PBEsol + Kubo-Greenwood predicts that randomly placed Al vacancies in Al3Zr (I4/mmm) (D023 structure, 2.9 per 100 lattice sites, or 4% of the Al sites, atoms at rest, averaged over directions) (remark: not checked against measurements) has a residual resistivity of 55.2 μΩ cm and a residual resistivity per defect concentration of 19 μΩ cm per % of sites.
r2SCAN+rVV10 gives the reaction O-H* + HfBr4 → O-HfBr3* + HBr (first ligand exchange) on m-HfO2(-111) surface with mixed hydroxylation, 2.3 bridging and 2.3 terminal OH per nm² (1.31 nm² supercell) (remark: other bonds change too) a length of the new Hf-O bond in the product of 1.99 Å.
ωB97M-V with measured sublimation enthalpies gives the reaction Ru(EtCp)(dmpd)(g) + chd(g) → Ru(s) + cyclo[C(CHCH3)CHCHCHCH](g) + cyclo[CH2CH2CH2CH2CHCH](g) + 2 CH3CCH(g) + 1/2 C2H4(g) (chd: 1,3-cyclohexadiene, dmpd: 2,4-dimethylpentadienyl) (remark: this method missed its lab check) a reaction enthalpy at 298 K of 3.22 eV.
r2SCAN gives an O atom (bonded to 2 Ga and 1 Zn; 1.94 Å from the defect) at interstitial H (charge -1; as a hydroxyl; nearest metals Zn at 2.4 Å, Ga at 2.6 Å, Ga at 2.7 Å, Zn at 3.0 Å and Ga at 3.0 Å) in amorphous In-Ga-Zn-O (In:Ga:Zn = 1:1:2) (remark: such values missed their lab check; a learned potential made the glass; metals trap two of the electrons, and in HSE06 such forms are almost never as stable as charge +1) a quadrupole coupling C_Q of ¹⁷O of -3.60 MHz and a field-gradient asymmetry η of 0.24.
HSE06 predicts that S on O's site in InGaZnO4 (P2/m) (with its cations ordered, on the O site with 2 Ga + 2 Zn neighbours at a mean 2.03 Å, net spin 1 μB at charge +1 and 0 μB at charge 0, in a metastable form at charge 0) (remark: one charge is never the lowest (negative U); such energies were too low in their lab check) has a vertical emission energy if radiative (electron capture at charge +1) of 1.41 eV, a vertical photoionization energy (electron release from charge 0) of 2.82 eV, a vertical emission energy if radiative (hole capture at charge 0) of 0.20 eV and a vertical photoionization energy (hole release from charge +1) of 1.61 eV.
LDA gives Hf0.5Zr0.5O2:Ba (Pca2₁, 6.25% cation-site substitution, 3.12% of O sites vacant for charge balance) (σ = 0, Hf15Zr15Ba2O62 SQS (one configuration), homogeneous P reversal through Pbcm, O anions traversing the metal planes) (remark: the same calculation in r2SCAN+rVV10 missed its lab check; real films switch at far lower fields) an intrinsic coercive field from the path's steepest slope (forward) of 16.9 MV/cm and an intrinsic coercive field from the path's steepest slope (backward) of 17.9 MV/cm.
r2SCAN-D4//ωB97X-D3(BJ) predicts that the formation of the TaOBr⁺/O⁻ ion pair in electron collisions with free TaO2Br molecules (remark: not checked against measurements) has a thermochemical threshold energy at 0 K of 13.38 eV.
r2SCAN ΔSCF on r2SCAN+rVV10 geometries gives a C atom (in C2H5S; bonded to 3 H and C) of reacted EtSH (split into C2H5S (on Ru) and H (on Ru)) on clean (110)-oriented RuAl surface (adsorbed at a surface density of 1.00 × 10¹⁴ per cm²) (remark: not checked against measurements; other products may be lower) a core-level C 1s binding-energy shift (relative to C bonded to 3 H and C in gaseous EtSH, after adding the adsorbate-free surface's work function) of -1.38 eV, an initial-state part of the C 1s shift (relative to C bonded to 3 H and C in gaseous EtSH, after adding the adsorbate-free surface's work function) of 0.55 eV and a final-state (screening) part of the C 1s shift (relative to C bonded to 3 H and C in gaseous EtSH, after adding the adsorbate-free surface's work function) of -1.93 eV.